[transition-state theory on rev-vdW-DF2//r2SCAN+rVV10] methylated amorphous SiO2 with 2.8 × 10¹⁴ Si-CH3/cm² and 1.4 × 10¹⁴ OH/cm² (SiOCH model), reaction ethanedithiol → C2H5S2* + H* (by S-H scission, opening one of the surface's Si-O bonds; ethanedithiol = 1,2-ethanedithiol), surface cell area 1.45 nm², p = 10 Pa (remark: this method missed its lab check on sticking probabilities; one patch of a glass that a learned potential made; the slab may have a lower form): Arrhenius activation energy at 250 °C, relative to the adsorbed state = 1.33 eV, log10 k_fwd (k_fwd in s⁻¹, adsorbed reactant) at 250 °C = -1.1, lg(k_rev/s⁻¹), T = 250 °C = 6.2, log10 of the forward turnover frequency in s⁻¹ at 250 °C, neglecting the reverse reaction = -6.7